| Crystal | Symmetry | Functional | Remark | ΔH_mix relative to TiRhSb (F4̄3m) and TiIrSb (F4̄3m) [meV per atom] |
|---|---|---|---|---|
| Ti₂IrRhSb₂ | P4̄m2, No. 115 | DFT-LDA | - | -0.050 |
| Ti₄Ir₃RhSb₄ | P4̄3m, No. 215 | HSE06 hybrid DFT | doubtful: it includes the strain energy of another functional's geometry | 0.050 |